1. L12 PtFe3: DFT (PBEsol) magnetic moment per atom 2.02 μB/atom [experiment: saturation moment per atom = 2.24 μB (Cu3Au type, 0 K, ordered state)]